formula & case & method & remark & result \\
\hline
the reaction CoCl2* → CoCl* + Cl* on Si-terminated CoSi2(111) precovered with 5.4 Co per nm² & 1.12 nm² cell & harmonic transition-state theory on rev-vdW-DF2 & this method missed its lab check on clean surfaces' barriers & log10 of the forward rate coefficient in s⁻¹ at 200 °C 7.6; log10 of the forward rate coefficient in s⁻¹ at 300 °C 8.5; log10 of the forward rate coefficient in s⁻¹ at 400 °C 9.1; lg(k$_{rev}$/s⁻¹) at 300 °C, site-normalised, unit coverages 10.1; log10 of the reaction probability per gas-surface collision at 300 °C 0.0 \\
reaction Ir(EtCp)(cod)* + O* → Ir(cyclo[CCH2CH2CHCHCH2CH2CH])(EtCp)* + OH* on Ir(100) & cod: 1,5-cyclooctadiene & harmonic transition-state theory on rev-vdW-DF2 & this method missed its lab check on barriers; a lower minimum lies just before the saddle & lg(k$_f$/s⁻¹) at 200 °C, site-normalised, unit coverages -5.8; lg(k$_f$/s⁻¹) at 300 °C, site-normalised, unit coverages -2.5; lg(k$_f$/s⁻¹) at 400 °C, site-normalised, unit coverages -0.2 \\
the reaction C2H6* → C2H5* + H* on Rh(100) & - & harmonic transition-state theory on rev-vdW-DF2 & this method missed its lab check on barriers & log10 of the forward rate coefficient in s⁻¹ at 200 °C 8.5; log10 of the forward rate coefficient in s⁻¹ at 300 °C 9.1; log10 of the forward rate coefficient in s⁻¹ at 400 °C 9.5; lg(k$_{rev}$/s⁻¹) at 300 °C, site-normalised, unit coverages 8.1; log10 of the reaction probability per gas-surface collision at 300 °C -2.5 \\
hydrogen transfer from cyclo[CH$_2$CH$_2$CH$_2$CH$_2$CH]* to the Al-terminated D0_23-ZrAl$_3$(110) surface, giving cyclo[CH$_2$CH$_2$CH$_2$CHCH]* + H* & - & harmonic transition-state theory on RPBE//rev-vdW-DF2 & - & log10 of the forward rate coefficient in s⁻¹ at 200 °C 2.6; log10 of the forward rate coefficient in s⁻¹ at 300 °C 4.4; log10 of the forward rate coefficient in s⁻¹ at 400 °C 5.7; lg(k$_{rev}$/s⁻¹) at 300 °C, site-normalised, unit coverages 4.7 \\
reaction MoF$_5$* → MoF$_4$* + F* on Si-terminated tetragonal MoSi$_2$(112) precovered with 6.5 CH$_3$ per nm² & periodic surface cell of 1.24 square nanometres & harmonic transition-state theory on r2SCAN+rVV10//rev-vdW-DF2 & the same calculation in rev-vdW-DF2 missed its lab check on clean surfaces' barriers; the surface itself rearranges; the layer rearranges into a higher form than its reference, and a lower one may exist; the layer has a lower arrangement that the search missed; the saddle has no imaginary mode on a rigid slab; may include a further rebuilding of the surface; may be too fast, as any rise to the separated fragments isn't counted & log10 of the forward rate coefficient in s⁻¹ at 200 °C 1.6; log10 of the forward rate coefficient in s⁻¹ at 300 °C 3.4; log10 of the forward rate coefficient in s⁻¹ at 400 °C 4.8 \\
splitting of surface-bound SiCl$_3$CH$_3$ into surface-bound SiCl$_2$CH$_3$ and one chlorine adatom on the nickel/silicon-terminated (010) face of NiSi (b the shortest axis, c the longest) & - & harmonic transition-state theory on r2SCAN+rVV10//rev-vdW-DF2 & the same calculation in rev-vdW-DF2 missed its lab check on barriers & log10 of the forward rate coefficient in s⁻¹ at 200 °C 3.8; log10 of the forward rate coefficient in s⁻¹ at 300 °C 5.3; log10 of the forward rate coefficient in s⁻¹ at 400 °C 6.3; lg(k$_{rev}$/s⁻¹) at 300 °C, site-normalised, unit coverages -5.9; log10 of the reaction probability per gas-surface collision at 300 °C -6.8 \\
reaction Ru(chd)(CO)3* → Ru(cyclo[CH2CHCHCHCHCH])(CO)3* + H* on Al-terminated RuAl(100) precovered with 1.9 CH3CH(CH2)CH3 per nm² & 1.61 nm² cell, chd: 1,3-cyclohexadiene & harmonic transition-state theory on RPBE//rev-vdW-DF2 & may be too fast, as any rise to the separated fragments isn't counted; the reactant is unbound in this method, so this means little & log10 of the forward rate coefficient in s⁻¹ at 200 °C 1.2; log10 of the forward rate coefficient in s⁻¹ at 300 °C 3.4; log10 of the forward rate coefficient in s⁻¹ at 400 °C 5.0 \\
reaction Ru(cymene)(tmm)* → Ru(cymene)* + tmm* on Ru(0001) precovered with 10.1 H per nm² & 1.59 nm² cell, cymene: p-cymene, tmm: trimethylenemethane & harmonic transition-state theory on optB88-vdW//rev-vdW-DF2 & the same calculation in rev-vdW-DF2 missed its lab check on clean surfaces' barriers; the search may have missed a lower arrangement of the layer; the path may rise further; only an estimate, as no saddle converged; may be too fast, as any rise to the separated fragments isn't counted & log10 of the forward rate coefficient in s⁻¹ at 200 °C 10.4; log10 of the forward rate coefficient in s⁻¹ at 300 °C 10.9; log10 of the forward rate coefficient in s⁻¹ at 400 °C 11.2 \\